DFT results

Crystal, Symmetry, Case, Functional, Remark, Result
NiAu3, P4/mmm, -, OFR2, -, density of states within about 0.4 eV of the Fermi level 0.926 states/eV per atom
Co3Ru5, "P3m1, no. 156", -, DFT (r2SCAN), -, density of states within about 0.4 eV of the Fermi level 0.938 states/eV per atom; spin polarisation near the Fermi level -11.65 %; largest spin moment on one atom 1.943 μB
In4Cu15, "P4/mmm, no. 123", "Pd incorporated on the Cu sublattice (site 4 of 6), 6.67% Pd", DFT (r2SCAN), -, density of states within about 0.4 eV of the Fermi level 0.287 states/eV per atom
HfTiIr2Co2Zn2, P-4m2, "neutral Zn-on-Hf antisite, 32-atom cell", DFT (PBEsol), "doubtful: the average over energy may be far from the value at the Fermi level itself, and can even change the other way", density of states within about 0.4 eV of the Fermi level 0.404 states/eV per atom
Co3Ta, "P63/mmc, no. 194", "Rh incorporated on the Co sublattice, 1 in 18", DFT (r2SCAN), -, density of states within about 0.4 eV of the Fermi level 0.868 states/eV per atom
Ga2In, "Fd-3m, no. 227", -, WC, doubtful, density of states within about 0.4 eV of the Fermi level 0.469 states/eV per atom
W2NbTaSe8, "P3m1, no. 156", "neutral missing W atom (site 1 of 2), 36-atom cell", rVV10, -, density of states within about 0.4 eV of the Fermi level 0.652 states/eV per atom
ordered Hf0.875Ti0.125C, "C2/m, no. 12", "Sc incorporated on the Hf sublattice (site 4 of 4), 14.3% Sc", DFT (LDA), -, density of states within about 0.4 eV of the Fermi level 0.195 states/eV per atom